{"formula": "Mg2Ag3Cd3", "sg": "P-6m2", "case": "-1.6% uniaxial strain along [1-100]", "xc": "DFT-PBEsol", "computed energy band gap [eV]": 0.00}
{"formula": "As2 Cs1 S7 V1", "sg": "C2, no. 5", "xc": "DFT-PBEsol", "magnetization M [μ_B/atom]": 0.15}
{"formula": "CdHg3S2TeSe", "sg": "Amm2", "xc": "DFT-r2SCAN", "average volume per atom [Å³/atom]": 29.1}
{"formula": "C8H18N2Te4", "sg": "C2/m, no. 12", "xc": "optB88-vdW", "computed energy band gap [eV]": 0.77}
{"formula": "Cu2 Mn3 Zn3", "sg": "Immm, no. 71", "xc": "SevenNet-l3i5 (machine-learned potential)", "enthalpy of formation [eV/atom]": 0.00}
{"formula": "As1 C2 V4 Zn1", "sg": "P-6m2, no. 187", "xc": "DFT (LDA)", "density of electronic states g(E) within roughly 0.2 eV on either side of the Fermi level [states/eV per atom]": 0.529}
{"formula": "Al5 Co4 Rh1", "sg": "P4/mmm, no. 123", "xc": "MS-B86bl", "remark": "doubtful: it includes the strain energy of another functional's geometry", "enthalpy of formation [eV/atom]": -0.74}
{"formula": "F6 Mn1 Sr2", "sg": "Cmce, no. 64", "xc": "GW (G₀W₀@r2SCAN)", "computed energy band gap [eV]": 6.57}
{"formula": "Gd2Rh3Al", "sg": "R-3m", "xc": "PBEsol+SOC", "magnetization M [μ_B/atom]": 2.33}
{"formula": "Ag3 K1 O6 Rb2", "sg": "C2/m, no. 12", "xc": "BLYP+D3", "effective mass of electrons [m_e]": 0.75}
{"formula": "tetragonal CHN", "sg": "I4mm", "case": "at 1 GPa", "xc": "rVV10", "remark": "doubtful", "direction-averaged hole mass m_h (harmonic mean) [m_e]": 2.363}
{"formula": "Br2 Cl2 In2 Pb1", "sg": "C2/m, no. 12", "case": "-1.2% (001) biaxial strain", "xc": "r2SCAN+rVV10", "lattice constant a [angstrom]": 15.19, "unit cell dimension b [angstrom]": 4.231, "c-axis length [angstrom]": 7.793, "D_calc [g/cc]": 4.826, "avg. NN distance r_NN [angstrom]": 2.977, "shortest bond length from Pb to its first coordination sphere [angstrom]": 2.892}